Compound; Symmetry; Case; Functional; Remark; Result
Mn11Si5; Pm-3m; neutral Mn vacancy (next to 8 Mn), 32-atom cell, Si-rich; DFT-r2SCAN; -; formation energy -0.51 eV
Ca4AuAg2; R-3m; Pt substituting for Ag, 1 in 8; PET-OMat-S (machine-learned potential); -; substitution energy -1.52 eV
V7Co; I4/mmm; -; DFT-r2SCAN; -; "lattice constant a 4.149 Å; lattice constant c 11.80 Å; density 6.795 g/cm³; mean distance to the nearest neighbour 2.531 Å; shortest distance between two atoms 2.530 Å"
CaPd₂SiP; No. 107; (1 0 0) face, slab thickness = 6.2 Å; DFT (LDA); -; computed band gap 0.00 eV
Zr₂PdZn₂; No. 127; (1 0 0) face, slab thickness = 10.0 Å; DFT-PBEsol; -; density of states within about 0.2 eV of the Fermi level 0.803 states/eV per atom
Sc₂In₂GaN₅; No. 166; neutral antisite Sc on the In sublattice (Sc_In), 30-atom supercell; MN12-SX; -; "computed widest gap near the Fermi level 2.647 eV; computed gap between filled and empty levels 2.647 eV"
MnAl₁₂; No. 204; In atom occupying an Al lattice site (In_Al), substituted fraction x = 1/24; DFT-PBEsol; -; density of states within about 0.4 eV of the Fermi level 0.318 states/eV per atom
KSrSb; No. 194; Ca atom occupying a K lattice site (Ca_K), substituted fraction x = 1/16; DFT (LDA); doubtful; substitution energy 0.40 eV